DFT results

Si at the coincidence interface of Cu(111) with β-Si3N4(0001), one solute atom per 0.50 nm², matched at 9:1 surface cells, rotated by 0°, Si3N4 strained by -0.3% and -0.3%
functional: RPBE
remark: the same calculation in r2SCAN missed its lab check; an idealized interface, with no sites tried inside the Si3N4; the fracture surfaces are metastable; the conductor would break within itself first; includes a transfer of charge that parted faces wouldn't have
Rice-Wang change in the work of separation per solute atom (negative if embrittling) (solute on the Si3N4 fracture surface): -0.03 eV